DFT (LDA) run on CdCu₂O₄ in Fd3̄m (remark: doubtful: it includes the strain energy of another functional's geometry) finished: formation enthalpy = -0.89 eV per atom